| compound | symmetry | functional | remark | ΔE_mix vs. F-43m ZnS and F-43m CuS [meV atom⁻¹] |
|---|---|---|---|---|
| zinc copper sulfide ZnCu3S4 | P-43m | PBEsol | doubtful | 34.22 |